First-principles data

the reaction Al(dmap)I2* → AlI2* + dmap* on Al/Cu-terminated η2-CuAl(001) (axes b < c < a), dmap: 1-dimethylamino-2-propoxide
functional: harmonic transition-state theory on optB88-vdW//rev-vdW-DF2
remark: the same calculation in rev-vdW-DF2 missed its lab check on barriers
log10 of the forward rate constant in s⁻¹ at 200 °C: 5.0
log10 of the forward rate constant in s⁻¹ at 300 °C: 6.5
log10 of the forward rate constant in s⁻¹ at 400 °C: 7.5
log₁₀(k_−1/s⁻¹), reverse step, per site with θ = 1 for each reacting adsorbate, T = 300 °C: 8.8
log10 of the fraction of gas-phase collisions with the surface that lead to reaction at 300 °C: 0.0

reaction Ru(dmbd)(CO)2* → Ru(CO)2* + dmbd* on Al/Ru-terminated RuAl(110), dmbd: 2,3-dimethylbutadiene
functional: harmonic transition-state theory on optB88-vdW//rev-vdW-DF2
remark: the same calculation in rev-vdW-DF2 missed its lab check on barriers; the saddle is mainly another motion than the bond's breaking
log10 of the forward rate constant in s⁻¹ at 200 °C: 1.1
log10 of the forward rate constant in s⁻¹ at 300 °C: 3.0
log10 of the forward rate constant in s⁻¹ at 400 °C: 4.3
log₁₀(k_−1/s⁻¹), reverse step, per site with θ = 1 for each reacting adsorbate, T = 300 °C: 2.0

(CH₃)₂NNH₂* → CH₃N(CH₂)NH₂* + H* on Ir(111) precovered with 7.8 Cl/nm², slab area 1.03 × 10⁻¹⁴ cm² per cell
functional: harmonic transition-state theory on r²SCAN+rVV10//rev-vdW-DF2
remark: the same calculation in rev-vdW-DF2 missed its lab check on clean surfaces' barriers; the search may have missed a lower arrangement of the layer; may be too fast, as any rise to the separated fragments isn't counted
log10 of the forward rate constant in s⁻¹ at 200 °C: 5.6
log10 of the forward rate constant in s⁻¹ at 300 °C: 6.9
log10 of the forward rate constant in s⁻¹ at 400 °C: 7.8

elementary step SiH₄* → SiH₃* + H* on Mo(110) precovered with 2.3 cyclopentadienyl groups per nm², slab area 1.75 × 10⁻¹⁴ cm² per cell
functional: harmonic transition-state theory on optB88-vdW//rev-vdW-DF2
remark: the same calculation in rev-vdW-DF2 missed its lab check on clean surfaces' barriers; an adsorbed state may be short-lived; it may split as it lands
log10 of the forward rate constant in s⁻¹ at 200 °C: 12.9
log10 of the forward rate constant in s⁻¹ at 300 °C: 12.9
log10 of the forward rate constant in s⁻¹ at 400 °C: 12.9

RuCl₂(CO)₃* → RuCl(CO)₃* + Cl* step on CsCl-type RuSi(110) with Ru/Si termination and a N(CH₃)₂ precoverage of 3.1 nm⁻², slab area 0.97 × 10⁻¹⁴ cm² per cell
functional: harmonic transition-state theory on RPBE//rev-vdW-DF2
remark: the surface itself rearranges; the barrier may be too high, as the path starts above the reactants' lowest state; may be too fast, as any rise to the separated fragments isn't counted
log10 of the forward rate constant in s⁻¹ at 200 °C: 1.2
log10 of the forward rate constant in s⁻¹ at 300 °C: 3.1
log10 of the forward rate constant in s⁻¹ at 400 °C: 4.5

reaction Ru(tmm)(CO)3* → Ru(CH2C(CH)CH2)(CO)3* + H* on Ru(0001) precovered with 7.5 CO per nm², 1.59 nm² cell, tmm: trimethylenemethane
functional: harmonic transition-state theory on optB88-vdW//rev-vdW-DF2
remark: the same calculation in rev-vdW-DF2 missed its lab check on clean surfaces' barriers; may be too fast, as any rise to the separated fragments isn't counted
log10 of the forward rate constant in s⁻¹ at 200 °C: 9.2
log10 of the forward rate constant in s⁻¹ at 300 °C: 9.9
log10 of the forward rate constant in s⁻¹ at 400 °C: 10.4
log10(reaction probability per collision from the gas) at 300 °C, site blocking by the layer ignored: 0.0

reaction HCOOH* → HCO* + OH* on Rh(111) precovered with 1.9 (MeCp) per nm², slab area 1.57 × 10⁻¹⁴ cm² per cell
functional: harmonic transition-state theory on r²SCAN+rVV10//rev-vdW-DF2
remark: the same calculation in rev-vdW-DF2 missed its lab check on clean surfaces' barriers; the slab's lower magnetic state isn't used
log10 of the forward rate constant in s⁻¹ at 200 °C: 9.3
log10 of the forward rate constant in s⁻¹ at 300 °C: 9.8
log10 of the forward rate constant in s⁻¹ at 400 °C: 10.1
log₁₀(k_−1/s⁻¹), reverse step, per site with θ = 1 for each reacting adsorbate, T = 300 °C: 6.7

reaction Co(tmeda)Cl2* → CoCl2* + tmeda* on Co/Si-terminated CoSi(100) precovered with 5.1 CH3 per nm², 1.56 nm² cell, tmeda: tetramethylethylenediamine
functional: harmonic transition-state theory on r²SCAN+rVV10//rev-vdW-DF2
remark: the same calculation in rev-vdW-DF2 missed its lab check on clean surfaces' barriers; the energy of spin polarization is rev-vdW-DF2's; no saddle was found on the path; the slab's lower magnetic state isn't used; may be too fast, as any rise to the separated fragments isn't counted; may be off by tenths of an eV, from the treatment of spin
log10 of the forward rate constant in s⁻¹ at 200 °C: 10.2
log10 of the forward rate constant in s⁻¹ at 300 °C: 11.0
log10 of the forward rate constant in s⁻¹ at 400 °C: 11.6

reaction Al(C₂H₅)I₂* → AlI₂* + C₂H₅* on Al/Cu-terminated θ-CuAl₂(101)
functional: harmonic transition-state theory on rev-vdW-DF2
remark: this method missed its lab check on barriers
log10 of the forward rate constant in s⁻¹ at 200 °C: 5.2
log10 of the forward rate constant in s⁻¹ at 300 °C: 6.3
log10 of the forward rate constant in s⁻¹ at 400 °C: 7.1
log₁₀(k_−1/s⁻¹), reverse step, per site with θ = 1 for each reacting adsorbate, T = 300 °C: 9.1
log10 of the fraction of gas-phase collisions with the surface that lead to reaction at 300 °C: 0.0

decomposition of chemisorbed or physisorbed CH₃C(CH₂)NH to surface-bound CH₂C(CH₂)NH and H on Hf/N-terminated HfN(100)
functional: harmonic transition-state theory on r²SCAN+rVV10//rev-vdW-DF2
remark: the same calculation in rev-vdW-DF2 missed its lab check on barriers
log10 of the forward rate constant in s⁻¹ at 200 °C: 1.7
log10 of the forward rate constant in s⁻¹ at 300 °C: 3.5
log10 of the forward rate constant in s⁻¹ at 400 °C: 4.8
log₁₀(k_−1/s⁻¹), reverse step, per site with θ = 1 for each reacting adsorbate, T = 300 °C: -0.5

surface reaction CH₃CH₂O_ads → CH₃CHO_ads + H_ads on single-crystal Pt(111)
functional: harmonic transition-state theory on rev-vdW-DF2
remark: this method missed its lab check on barriers
log10 of the forward rate constant in s⁻¹ at 200 °C: 12.6
log10 of the forward rate constant in s⁻¹ at 300 °C: 12.7
log10 of the forward rate constant in s⁻¹ at 400 °C: 12.8
log₁₀(k_−1/s⁻¹), reverse step, per site with θ = 1 for each reacting adsorbate, T = 300 °C: 8.3

the reaction AlBr2Cl* → AlBrCl* + Br* on Al-terminated D023-ZrAl3(110)
functional: harmonic transition-state theory on rev-vdW-DF2
remark: this method missed its lab check on barriers
log10 of the forward rate constant in s⁻¹ at 200 °C: 12.1
log10 of the forward rate constant in s⁻¹ at 300 °C: 12.2
log10 of the forward rate constant in s⁻¹ at 400 °C: 12.2
log₁₀(k_−1/s⁻¹), reverse step, per site with θ = 1 for each reacting adsorbate, T = 300 °C: 10.8
log10 of the fraction of gas-phase collisions with the surface that lead to reaction at 300 °C: 0.0

the reaction CH3C* → CH2C* + H* on Co/Si-terminated CoSi2(110)
functional: harmonic transition-state theory on rev-vdW-DF2
remark: this method missed its lab check on barriers
log10 of the forward rate constant in s⁻¹ at 200 °C: 2.9
log10 of the forward rate constant in s⁻¹ at 300 °C: 4.5
log10 of the forward rate constant in s⁻¹ at 400 °C: 5.6
log₁₀(k_−1/s⁻¹), reverse step, per site with θ = 1 for each reacting adsorbate, T = 300 °C: 9.5

reaction Ti(N(CH3)2)3(Cp)* → Ti(CH3NCH2)(N(CH3)2)2(Cp)* + H* on Si/Ti-terminated C54-TiSi2(131) (axes a < b < c)
functional: harmonic transition-state theory on RPBE//rev-vdW-DF2
remark: an adsorbate's ring lies on the surface, and has nearly left its metal; the barrier may be too low, as DFT didn't follow the whole path; the reactant is unbound in this method, so this means little
log10 of the forward rate constant in s⁻¹ at 200 °C: 1.2
log10 of the forward rate constant in s⁻¹ at 300 °C: 3.2
log10 of the forward rate constant in s⁻¹ at 400 °C: 4.6

TiBr₄* → TiBr₃* + Br* step on Al-terminated Al₃Ti(110) at a CH₃CH(CH₂)CH₃ precoverage of 3.6 nm⁻², slab area 1.4 × 10⁻¹⁴ cm² per cell
functional: harmonic transition-state theory on rev-vdW-DF2
remark: this method missed its lab check on clean surfaces' barriers; the program warned about an electronic state; an adsorbed state may be short-lived; the layer rearranges into a higher form than its reference, and a lower one may exist; may be too fast, as any rise to the separated fragments isn't counted
log10 of the forward rate constant in s⁻¹ at 200 °C: 0.4
log10 of the forward rate constant in s⁻¹ at 300 °C: 2.3
log10 of the forward rate constant in s⁻¹ at 400 °C: 3.7

reaction Al(CH3)(Cp)* → Al(CH3)* + (Cp)* on Al/Co-terminated CoAl(110)
functional: harmonic transition-state theory on RPBE//rev-vdW-DF2
remark: an adsorbate's ring lies on the surface, and has nearly left its metal; may include the slab's own magnetism
log10 of the forward rate constant in s⁻¹ at 200 °C: 9.3
log10 of the forward rate constant in s⁻¹ at 300 °C: 10.0
log10 of the forward rate constant in s⁻¹ at 400 °C: 10.6